DFT results

Crystal  System  Theory  Remark  Result
a-InGaZnO4 cooled at a rate of 3 × 10¹² K/s  24 In atoms, defect-free, melt-quenched sample 6  DFT-r2SCAN  not checked against measurements; a learned potential made the glass  mean initial-state In 1s binding-energy shift (of the 13 bonded to 5 O, relative to the mean of all) 0.09 eV; mean initial-state In 1s binding-energy shift (of the 10 bonded to 6 O, relative to the mean of all) -0.16 eV
amorphous indium gallium zinc oxide with an atomic ratio of In:Ga:Zn = 2:1:2  28 In atoms, defect-free, melt-quenched sample 6  DFT-r2SCAN  not checked against measurements; a learned potential made the glass  mean initial-state In 1s binding-energy shift (of the 4 bonded to 4 O, relative to the mean of all) 0.06 eV; mean initial-state In 1s binding-energy shift (of the 13 bonded to 5 O, relative to the mean of all) 0.08 eV; mean initial-state In 1s binding-energy shift (of the 11 bonded to 6 O, relative to the mean of all) -0.12 eV